The boron–antimony complex (B_Si–Sb_Si) in zincblende Si0.5Ge0.5 (ordered alloy host, Cs-symmetric defect with charge 0) was studied in r2SCAN, where its mean distance from B to 4 Ge neighbours (for the defect's B, 64-site cell, one k-point) equals 2.144 Å and its net spin moment equals 0 μB.